Computed values

When corundum-type Mg4Ta2O9 (P-3c1) (+0.75% biaxial strain in the (0001) plane) is calculated with DFT-HSE06, the out-of-plane strain normal to (0001) is -0.430 %.
We ran r²SCAN+D3(BJ) on BiSnPS$_6$ (R3, No. 146) (biaxially strained by +1.5% in the (0001) plane) and found that its out-of-plane strain normal to (0001) is -1.763 %.
We ran DFT-r2SCAN on TiAlO3 (R-3) (+1% biaxial strain in the (0001) plane) and found that its out-of-plane strain normal to (0001) is -0.741 %.
When TaSn$_3$SSe$_7$ (P3m1, No. 156) (biaxially strained by -1% in the (0001) plane) is calculated with r²SCAN+D3(BJ), the out-of-plane strain normal to (0001) is 0.653 %.